Computed values

When FeMg2OF4 (space group Cmcm, No. 63) is calculated with PBE+U, the net moment is 0.5 μB/atom. We ran r²SCAN on the molybdenum rhenium telluride MoReTe4 (space group P-6m2, No. 187) and found that its net moment is 0.2 μB/atom. We ran GGA-PBE on ZnMnSeTe (space group Pm) and found that its net moment is 0.0 μB/atom. When Co6Pd intermetallic (space group C2/m, No. 12) (under biaxial strain of +2.4% in the (001) plane, other dimensions fixed) is calculated with GGA-PBEsol, the net moment is 1.5 μB/atom. We ran r²SCAN on PtNi intermetallic (space group P4/nmm, No. 129) (using the RuNi cell parameters) and found that its net moment is 0.5 μB/atom. When unstrained PtNi (disordered, Fm-3m) is measured, the saturation moment per atom is 0.25 μB (disordered, vibrating sample magnetometer). We ran BLYP on TiCoAl2 intermetallic (space group P3m1, No. 156) and found that its net moment is 0.1 μB/atom. When SrEu3O4 (space group Pm-3m) (on the lattice of BaEu3O4) is calculated with PBEsol+U, the net moment is 2.6 μB/atom. We ran GGA-PBE on Co3Ni5B4 (space group Amm2) (at 8 GPa) and found that its net moment is 0.1 μB/atom.